formula & space group & system & functional & remark & result \\
\hline
InAlS3 & No. 148 & neutral point defect V_In, calculated in a cell of 30 atoms & DFT-LDA & - & net spin moment of the cell 2.901 μB; largest spin moment on one atom 0.475 μB \\
C & - & point defect N_C in a sheet, 1 out of 32 & SCC-DFTB+LJ (tight binding) & doubtful & net spin moment of the cell 0.350 μB; largest spin moment on one atom 0.037 μB \\
Sn4S7Se & No. 160 & point defect Sb_Sn (next to 6 S), 1 out of 8 & PBE+D3(BJ) & doubtful: the moment doesn't fit the electron count, so bands are partly filled on this k-mesh & net spin moment of the cell 0.529 μB; largest spin moment on one atom 0.068 μB \\
TiSiO4 & No. 12 & neutral point defect V_Ti, calculated in a cell of 36 atoms & DFT (PBEsol) & doubtful: the cell isn't fully relaxed & net spin moment of the cell 0.000 μB; largest spin moment on one atom 0.001 μB \\
ScInN2 & R-3m & Ti substituting for In, under +1.6% of biaxial strain in the (0001) plane ({111} on the underlying cubic axes), 25% Ti & DFT (r2SCAN) & doubtful: the moment doesn't fit the electron count, so bands are partly filled on this k-mesh & net spin moment of the cell 0.856 μB; largest spin moment on one atom 0.477 μB \\
InGaAl2N4 & P-42m & neutral N interstitial, 32-atom cell & AM05 & - & net spin moment of the cell 1 μB; largest spin moment on one atom 0.409 μB \\
M'-YTaO4 & - & point defect Zr_Ta, 1 out of 4 & DFT (PBE) & doubtful & net spin moment of the cell 0.000 μB; largest spin moment on one atom 0.000 μB \\
Y3LuO6 & No. 146 & neutral point defect F_i, calculated in a cell of 30 atoms & revPBE & - & net spin moment of the cell 1 μB; largest spin moment on one atom 0.128 μB \\
Al2PSb & No. 160 & neutral point defect V_P, calculated in a cell of 28 atoms & hybrid DFT (HSE06) & doubtful & net spin moment of the cell 1 μB \\
GeSiN2O & No. 8 & point defect Al_Si, doped with 16.7% aluminum & DFT (PBE) & - & net spin moment of the cell 1 μB; largest spin moment on one atom 0.239 μB \\
Al5GaN6 & No. 156 & point defect C_N (site 6 of 6), 1 out of 24 & DFT (PBEsol) & doubtful: the moment doesn't fit the electron count, so bands are partly filled on this k-mesh & net spin moment of the cell 0.750 μB; largest spin moment on one atom 0.265 μB \\
CuAu-ordered AlGaN2 & - & point defect Ge_N, 1 out of 16 & r2SCAN+D3(BJ) & - & net spin moment of the cell 1 μB; largest spin moment on one atom 0.164 μB \\